SevenNet-0 (machine-learned potential) run on Pb3S2Se(10-10) surface (P-3m1), 3.7 Å film finished: specific surface energy = 0.4 J/m2
PBE+D3(BJ) run on indium gallium aluminum nitride InGa2Al3N6 (P1), Mg_Ga (site 2 of 2), 1 in 4 (remark: doubtful: it includes the strain energy of another functional's geometry) finished: substitution energy E_sub = 1.1 eV
r²SCAN run on In5AlAs4P2 (Pmm2) finished: hole effective mass (harmonic mean over directions) = 0.126 m_0, E_mix (ref. In5AlP6 and In5AlAs6, both Pmm2) = 5.085 meV/atom
r²SCAN run on B19 TiAu (Pmma), (110) surface, 3.6 Å film finished: calculated band gap = 0.0 eV